Computed values

PET-OMAD-S (machine-learned potential) predicts that ordered Na0.5Li0.5TaO3 (space group R3, No. 146) (uniaxially strained by -4.5% along [11-20], zero transverse strain) has an elastic strain energy of 16.95 meV atom⁻¹ and a uniaxial stress (tension positive) of -10.93 GPa.